Computed values

formula & symmetry & case & functional & remark & result \\
\hline
TiTa$_2$Ru$_5$Al$_2$(1 0 1) & #123 & 12.1 Å thick layer & r²SCAN+rVV10 & - & density of states within about 0.2 eV of the Fermi level 0.481 states/eV per atom \\
W$_2$Si(0 1 0) & #70 & 8.4 Å thick layer & hybrid DFT (HSE06) & - & density of states within about 0.2 eV of the Fermi level 0.522 states/eV per atom \\
Hf$_2$TaNi(1 1 0) & #123 & 8.8 Å thick layer & DFT (r2SCAN) & - & density of states within about 0.2 eV of the Fermi level 1.121 states/eV per atom \\
Co4Pd & R-3m & (11-20) surface, 6.3 Å film & DFT (r2SCAN) & - & density of states within about 0.2 eV of the Fermi level 0.803 states/eV per atom; spin polarisation near the Fermi level -65.17 %; largest spin moment on one atom 2.136 μB \\
Ca$_3$Y(1 0 0) & #129 & 9.4 Å thick layer & DFT (r2SCAN) & - & density of states within about 0.2 eV of the Fermi level 1.406 states/eV per atom \\
Cr$_3$CN(1 1 0) & #63 & 7.9 Å thick layer & hybrid DFT (HSE06) & - & density of states within about 0.2 eV of the Fermi level 0.442 states/eV per atom \\
V4WRu & Cmmm & (100) surface, 6.3 Å film & DFT (PBEsol) & - & density of states within about 0.2 eV of the Fermi level 1.214 states/eV per atom \\
Sc$_3$S$_2$(11$\bar{2}$0) & #166 & 7.1 Å thick layer & DFT (LDA) & - & density of states within about 0.2 eV of the Fermi level 1.001 states/eV per atom \\
BiTeSe4 & P2/m & sheet, 1 layer & HSE06+D3(BJ) & - & density of states within about 0.2 eV of the Fermi level 0.411 states/eV per atom \\
AgInSn & R3m & (11-20) surface, 5.0 Å film & optB88-vdW & doubtful & density of states within about 0.2 eV of the Fermi level 0.560 states/eV per atom \\
MgPdAuZn & - & (110)-oriented slab, with a thickness of about 13 Å & DFT (PBEsol) & - & density of states within about 0.2 eV of the Fermi level 0.397 states/eV per atom \\
InSn$_5$(0 1 0) & #65 & 7.2 Å thick layer & hybrid DFT (HSE06) & doubtful & density of states within about 0.2 eV of the Fermi level 0.570 states/eV per atom \\